Computed values

HfTiO4 [Pmmm] was studied in PET-OMat-S (machine-learned potential), where its volume equals 11.7 A^3/atom.
4H-carborundum [P6₃mc, no. 186] ((101̄0) plane strained biaxially by +1%, remaining dimensions unchanged) was studied in PBE+D3(BJ), where its total energy per atom referenced to zero strain equals 3.713 meV atom⁻¹ and its mean biaxial stress (tension positive) equals 5.562 GPa.
Within PBEsol, barium yttrium niobate (Ba₂YNbO₆) [Fm3̄m, no. 225] ((110) plane strained biaxially by +1.5%, remaining dimensions unchanged) is found to have a total energy per atom referenced to zero strain of 7.162 meV atom⁻¹ and a mean biaxial stress (tension positive) of 4.926 GPa.
Within r2SCAN, 15R-zinc(II) sulfide is found to have a computed VBM–CBM gap of 2.75 eV. In the lab, ZnS (cubic, F-43m) shows a band gap of 3.68 eV (298 K).
ordered In₀.₅Al₀.₅P [P3m1, no. 156] (biaxial ε_∥ = +2%, (112̄0) plane) was studied in PET-MAD-S 1.6 (machine-learned potential), where its volume equals 23.7 A^3/atom.
Within LDA, CdCl2 [Fm-3m] (remark: doubtful: it includes the strain energy of another functional's geometry) is found to have an energy difference ΔE with respect to the R3̄m phase of 201.6 meV atom⁻¹.
Within revPBE, VFeO₃ [R3, no. 146] is found to have a ΔE_f of -1.73 eV per atom.
Within PBEsol+D3, LaBiAl₂O₆ [P4₂/mcm, no. 132] (remark: doubtful: it includes the strain energy of another functional's geometry) is found to have a relative energy vs. I4̄2m ordering of 1.560 meV atom⁻¹.
Within PBE, Zn₃S₂Se [P3m1, no. 156] is found to have a harmonic average of the effective mass of holes over crystal directions of 0.373 m₀.
CuZnO2 [Cm] (at 12 GPa) was studied in HSE06, where its computed VBM–CBM gap equals 0.00 eV.
BC₂N [Pmm2, no. 25] (uniaxially strained by +1.5% along [010]) was studied in PBE, where its unit-cell parameter a equals 2.538 angstrom, its b-axis lattice constant equals 2.605 angstrom, its unit-cell parameter c equals 3.637 angstrom, its volumetric mass density equals 3.373 g cm⁻³, its mean NN distance equals 1.551 angstrom and its min. C–1NN distance equals 1.527 angstrom.
HfPtSi [F-43m] (on the lattice of TiPtSi) was studied in GW (G0W0@PBEsol), where its computed VBM–CBM gap equals 1.93 eV.